Calculated properties

Calculations on Ba₂SiGeN₄ in I4̄, no. 82 with TASK yield a calculated bandgap of 3.56 eV.
With DFT (PBEsol), we obtain for intermetallic Cs₃RbPt₂Bi₄ in Amm2, no. 38 an effective mass of electrons of 0.17 m_0.